Calculated properties

Q: What does r2SCAN meta-GGA give for ScGa2Al (P4/mmm)?
A: The mean Sc Bader volume is 11.2 Å^3, the mean Ga Bader volume is 20.2 Å^3 and the mean Al Bader volume is 15.5 Å^3.

Task: estimate the r2SCAN+rVV10 result for CeOAt (P4/nmm).
Answer: mean Ce Bader volume 19.6 Å^3, mean O Bader volume 13.3 Å^3 and mean At Bader volume 48.2 Å^3

Q: What does r2SCAN+rVV10 give for C7H4BrNO3 (P21/c)?
A: The mean C Bader volume is 9.9 Å^3, the mean H Bader volume is 5.6 Å^3, the mean O Bader volume is 16.6 Å^3, the mean N Bader volume is 7.3 Å^3 and the mean Br Bader volume is 31.7 Å^3.

Q: What does r2SCAN+U give for chromium zirconium titanium oxide (CrZrTiO6) (P42nm)?
A: The mean Cr Bader volume is 6.9 Å^3, the mean Zr Bader volume is 9.9 Å^3, the mean Ti Bader volume is 6.9 Å^3 and the mean O Bader volume is 12.4 Å^3.

Q: What does r2SCAN meta-GGA give for the Ti-Rh-Ga compound TiRhGa (P63/mmc)?
A: The mean Ti Bader volume is 10.4 Å^3, the mean Rh Bader volume is 19.4 Å^3 and the mean Ga Bader volume is 13.8 Å^3.

Q: What does r2SCAN+rVV10 give for potassium yttrium tin bromide (KYSnBr6) (P-31c)?
A: The mean K Bader volume is 22.2 Å^3, the mean Y Bader volume is 14.8 Å^3, the mean Sn Bader volume is 23.4 Å^3 and the mean Br Bader volume is 42.8 Å^3.

Q: What does r2SCAN+U+rVV10 give for Tl2Cu3(AsF6)F6 (R-3m)?
A: The mean Tl Bader volume is 33.3 Å^3, the mean Cu Bader volume is 10.7 Å^3, the mean As Bader volume is 5.0 Å^3 and the mean F Bader volume is 14.2 Å^3.

Task: estimate the r2SCAN meta-GGA result for zirconium iridium germanide (Zr2IrGe2) (P4/mbm).
Answer: mean Zr Bader volume 14.8 Å^3, mean Ir Bader volume 23.6 Å^3 and mean Ge Bader volume 17.2 Å^3